N/Mo(100) at a coverage of 7.6 atoms/nm², recoil ejection of Mo from the surface, Mo given 7.991 eV along the outward surface normal, 9 Mo-Mo and 4 Mo-N bonds to the rest of the surface, Δz = 0.35 Å below the highest atom, 0.79 nm² cell, 0 K, single run; r2SCAN molecular dynamics; Mo height change z(14.45 fs) − z(0) 0.56 Å; Mo height change z(26.89 fs) − z(0) 1.01 Å; Mo height change z(43.38 fs) − z(0) 1.53 Å; Mo height change z(63.03 fs) − z(0) 2.03 Å; Mo height change z(88.29 fs) − z(0) 2.52 Å; Mo height change z(119.17 fs) − z(0) 3.02 Å